Calculated properties

According to M11, Cd5ZnS2Te4 (P3m1) has a theoretical band gap of 5.47 eV.

At the GGA-PBEsol level, tetragonal AuAlS₂ (P4₂/m) shows a lowest optical phonon at the zone centre (negative if imaginary) of 49.17 cm⁻¹, a mean electronic relative permittivity of 4.900, a long-wavelength refractive index (mean over directions) of 2.213 and a birefringence (extraordinary less ordinary index) of 0.051.

At the LDA level, orthorhombic NiAsTe (Pmn2₁) shows a density of states within about 0.2 eV of the Fermi level of 0.498 states/eV per atom, a shear modulus (Hill average) of 47.71 GPa, a Young's modulus (Hill average) of 125.5 GPa, a Poisson's ratio (Hill average) of 0.315, a longitudinal speed of sound in a polycrystal of 4.767 km/s and a transverse speed of sound in a polycrystal of 2.476 km/s.

According to MS1, tetragonal LaPtSi (I4₁md) has a density of states within about 0.2 eV of the Fermi level of 0.647 states/eV per atom.

At the HSE level, tetragonal Pt₂CuAl₄ (P4/mmm) shows a theoretical band gap of 0.00 eV.

According to LDA, orthorhombic Ge₅C (Imm2) has an energy of formation of 0.32 eV/atom.

At the GGA-PBEsol level, monoclinic BeZn₃Se₄ (Pm) (biaxially strained by +2.4% in the (010) plane) (remark: without LO-TO splitting) shows a top optical phonon of 453 cm-1.

At the GGA-PBEsol level, orthorhombic MgSn₃Se₄ (Cmmm) shows a shear modulus (Hill average) of 28.82 GPa, a Young's modulus (Hill average) of 74.11 GPa, a Poisson's ratio (Hill average) of 0.286, a longitudinal speed of sound in a polycrystal of 4.081 km/s, a transverse speed of sound in a polycrystal of 2.235 km/s and an elastic Debye temperature of 253.5 K.

At the r²SCAN level, Pb3ZnS3Se (P3m1) shows a hole mass (harmonic mean over directions) of 0.715 m_e.

At the r²SCAN level, cubic ordered Ga₀.₂₅Al₀.₇₅N (P-43m) (biaxially strained by -0.75% in the (111) plane) shows a lattice constant a of 4.383 Å, a density of 4.076 g/cm³, a mean distance to the nearest neighbour of 1.889 Å, a shortest distance from N to its first shell of neighbours of 1.881 Å, a longest distance from N to its first shell of neighbours of 1.948 Å and a strain normal to the (111) plane of 0.283 %.

At the GGA-PBEsol level, RbY2TlSe4 (P-6m2) shows a mean electron mass of 0.65 m_e.

As measured, Y2S3 (P21/m) has a refractive index of 2.61 (at 589 nm). At the GGA-PBEsol level, Y2S3 (C2/m) shows a mean electronic relative permittivity of 6.359 and a long-wavelength refractive index (mean over directions) of 2.522.

According to GGA-PBEsol, rhombohedral CaHgCl₂ (R-3m) ([0001], [11-20] shear strain component = +3.38%) (remark: without LO-TO splitting) has a top optical phonon of 268 cm-1.

At the GGA-PBEsol level, trigonal ordered Mg₀.₂₅Cd₀.₇₅Se (P3m1) (remark: without LO-TO splitting) shows a top optical phonon of 286 cm-1.

According to CHGNet 0.3.0 (machine-learned potential), MgCdS2 (R3m) has a volume of 24.7 Å³/atom.

At the PET-OMat-S (machine-learned potential) level, tetragonal HfRu₄Zn₂Ge (P4/mmm) shows an energy of formation of -0.27 eV/atom.